Calculated properties

According to r²SCAN, HfTiN2 (R-3m) has an average volume per atom of 10.6 Å3/atom.